At the r2SCAN meta-GGA level, a complex of a substitutional Si impurity at the Hf site and a native O interstitial (Si(Hf)–O(i)) in monoclinic hafnium oxide [#14] (charge -2, on the O site with 3 Hf at 2.04 to 2.14 Å, atom: Hf with 8 O at 2.04 to 2.34 Å, 1.9 Å from the defect) shows a net Bader charge on Hf in the ground state of 2.64 e and a Δq_Bader(Hf) relative to the pristine bulk of -0.01 e.